Calculated properties

compound, space group, case, method, result
Co3NiSi8, Pm-3m, -4.5% biaxial strain in the (110) plane, DFT (PBE), volume per atom 12.2 Å³/atom
Ru2Ni2Cu3Al7, P4mm, -, DFT (PBE), formation energy per atom -0.49 eV atom⁻¹